C1 N4 Ti5 (10-110) surface (#166) by DFT-r2SCAN → r2SCAN-calculated fluorine adsorption energy ΔE_F -1.794 eV
DyCu4Ag (F-43m), (111) surface by DFT-r2SCAN → r2SCAN-calculated fluorine adsorption energy ΔE_F -2.212 eV